Computed values

gaseous antimony tribromide (SbBr3), Br atom (bonded to Sb; one of 3 alike), gas phase, single molecule
functional: r2SCAN+rVV10
d(Br–Sb): 2.50 Å